Simulation summary

- scission of chain-like *C6 into *CCCC and *C2 on the Al/Sc-terminated (111) facet of Al3Sc, chain-C6: a chain of bare carbon atoms: harmonic transition-state theory on r2SCAN+rVV10//rev-vdW-DF2 (remark: the same calculation in rev-vdW-DF2 missed its lab check on barriers; the surface itself rearranges) 300 °C reverse rate constant per site at unit coverages, log10(k/s⁻¹) 2.6
- MoCp2 adsorbed on Mo/N-terminated β-Mo2N(001): rev-vdW-DF2 internal C-H bond length of the adsorbate 1.15 Å
- clean RuAl(110), surface Al atom (bonded to 6 Ru and 3 Al, and to O of the adsorbate; 0.1 Å above the adsorbate-free surface's top heavy atom) beside intact adsorbed EtCOOH, coverage 1.00 per nm²: PBEsol ΔSCF on r2SCAN+rVV10 geometries (remark: its lab check passed, but had no case like this) ΔE_B(Al 2p3/2) relative to the substrate line 0.65 eV
- Nb (space group Im-3m), free-standing 0.79 nm diameter [100] nanowire, 9 atoms per repeat: r2SCAN (remark: magnetic here, unlike the bulk, perhaps spuriously; functionals differ widely on its moments; another spin state competes) N(E_F) 1.05 states/(eV atom)
- Cl-covered Ge(001)-2×1, reaction SiH4(g) + Cl* → H* + SiH3Cl(g) (exchange with a surface group; the two bonds swap partners) at a surface Ge atom, 2.56 nm² cell: transition-state theory on ωB97M-V//r2SCAN+rVV10 (remark: not checked against measurements) log10 r (r in s⁻¹ per free site), from the gas phase at 1 Torr and 300 °C -7.2, log10 r (r in s⁻¹ per free site), from the gas phase at 1 Torr and 400 °C -5.6, log10 r (r in s⁻¹ per free site), from the gas phase at 1 Torr and 500 °C -4.5
- the gas-phase reaction AlH3(NH3) → AlH3 + NH3: PBE0-D3(BJ) (remark: this method missed its lab check) ΔH_diss(298 K) of the bond 117.7 kJ/mol, ΔS_rxn at 298 K and 1 bar 130 J/(mol K)
- reaction RhCp(CO)2* → RhCp(CO)* + CO* on Rh(111) precovered with 10.2 O per nm², 1.57 nm² cell: harmonic transition-state theory on optB88-vdW//rev-vdW-DF2 (remark: the same calculation in rev-vdW-DF2 missed its lab check on clean surfaces' barriers; may be too fast, as any rise to the separated fragments isn't counted) log10 of the forward rate constant in s⁻¹ at 200 °C 9.6, log10 of the forward rate constant in s⁻¹ at 300 °C 10.1, log10 of the forward rate constant in s⁻¹ at 400 °C 10.4, decadic logarithm of the reactive sticking coefficient at 300 °C in the absence of blocking by the layer 0.0
- Sn(HO2)2(OH)4²⁻ ion in water solution, octahedral, singlet, ligand bound by 2 O, protonated at O ×2; ligand, in any protonation state: peroxide: ωB97M-V/SMD//B3LYP-D4 with no outer waters HOMO energy -8.896 eV, energy of the lowest unoccupied molecular orbital (which may be diffuse) 0.652 eV, ΔG_solv (implicit solvent) -871.0 kJ/mol, dipole moment about the center of mass 6.66 D
- β-Si3N4(0001) with 6.0 NH2 and 6.0 NH per nm², Zr atom (bonded to 4 Cl, and to N of the surface) of intact adsorbed ZrCl4, coverage 0.67 per nm²: HSE06 ΔSCF on r2SCAN+rVV10 geometries (remark: not checked against measurements; less sure, as electrons probably drifted into a level that the hole pulls down; less sure for a transition metal in a compound) Zr 3d5/2 XPS peak shift in binding energy, referenced to Zr with 4 bonded Cl neighbours in ZrCl4 vapour -2.61 eV
- the reaction AlH2(Me-amd)* → AlH2* + Me-amd* on Al/Rh-terminated RhAl(110), Me-amd: N,N'-dimethylacetamidinate: optB88-vdW//rev-vdW-DF2 (remark: the same calculation in rev-vdW-DF2 missed its lab check; only an estimate, as no saddle converged; further bonds break past the saddle) activation energy from the adsorbed reactant 1.93 eV, apparent activation energy relative to the gas-phase reactant -1.33 eV
- amorphous InGaZnO4, Zn atom (bonded to 4 O at 1.94 to 2.05 Å), defect-free, quenched sample 1: r2SCAN with semicore states (remark: such values missed their lab check; a learned potential made the glass) ⁶⁷Zn quadrupole coupling C_Q (eQV_zz/h) -17.8 MHz
- gas-phase dissociative ionization e⁻ + ZrCl4(PMe3) → ZrCl3(PMe3)⁺ + Cl + 2 e⁻: ωB97M-V//ωB97X-D3(BJ) (remark: not checked against measurements) thermochemical onset at 0 K 10.60 eV